{"compound": "pair of neutral P and Ni atoms in vacuum", "system": "lowest state found, referenced to the free atoms", "method": "scalar-relativistic CCSD(T)", "remark": "not checked against measurements", "pair potential V(r) at r = 0.2 Å [eV]": 8009.6, "pair potential V(r) at r = 0.25 Å [eV]": 5047.1, "pair potential V(r) at r = 0.3 Å [eV]": 3294.8, "pair potential V(r) at r = 0.35 Å [eV]": 2231.1, "pair potential V(r) at r = 0.4 Å [eV]": 1549.7, "pair potential V(r) at r = 0.45 Å [eV]": 1105.9}
{"compound": "pair of neutral Fe and Bi atoms in vacuum", "system": "lowest state found, referenced to the free atoms", "method": "scalar-relativistic Hartree-Fock", "remark": "not checked against measurements", "pair potential V(r) at r = 0.35 Å [eV]": 7737.4, "pair potential V(r) at r = 0.4 Å [eV]": 5296.8, "pair potential V(r) at r = 0.45 Å [eV]": 3756.0, "pair potential V(r) at r = 0.5 Å [eV]": 2724.1, "pair potential V(r) at r = 0.6 Å [eV]": 1466.4, "pair potential V(r) at r = 0.7 Å [eV]": 826.8}
{"compound": "pair of neutral O and Ca atoms in vacuum", "system": "lowest state found, referenced to the free atoms", "method": "scalar-relativistic MP2", "remark": "not checked against measurements", "pair potential V(r) at r = 0.9 Å [eV]": 41.05, "pair potential V(r) at r = 1 Å [eV]": 23.47, "pair potential V(r) at r = 1.1 Å [eV]": 13.27, "pair potential V(r) at r = 1.2 Å [eV]": 6.838, "pair potential V(r) at r = 1.3 Å [eV]": 2.438, "pair potential V(r) at r = 1.4 Å [eV]": -0.608}
{"compound": "pair of neutral Si and Sn atoms in vacuum", "system": "lowest state found, referenced to the free atoms", "method": "scalar-relativistic r²SCAN", "remark": "not checked against measurements", "pair potential V(r) at r = 1.3 Å [eV]": 30.80, "pair potential V(r) at r = 1.4 Å [eV]": 20.15, "pair potential V(r) at r = 1.5 Å [eV]": 12.81, "pair potential V(r) at r = 1.6 Å [eV]": 7.706, "pair potential V(r) at r = 1.8 Å [eV]": 1.773, "pair potential V(r) at r = 2 Å [eV]": -1.090}